InGaZnO₄ (amorphous, quench rate = 270 K/ps), O atom (bonded to 1 In, 1 Ga and 2 Zn; to 1 In, 1 Ga and 1 Zn without the defect; 3.12 Å from the defect) at an O vacancy holding one H (charge -1; as H on metal; the missing O was bonded to 2 In and 2 Zn; nearest metals Zn at 1.9 Å, In at 2.0 Å, In at 2.5 Å, Zn at 2.8 Å and In at 3.5 Å) by DFT (r2SCAN) (remark: such values missed their lab check; a learned potential made the glass; metals trap two of the electrons, and in HSE06 such forms are almost never as stable as charge +1; includes a lasting rearrangement of the glass) -> ¹⁷O NMR quadrupolar coupling parameter C_Q 2.73 MHz, asymmetry parameter of the nuclear quadrupole interaction 0.51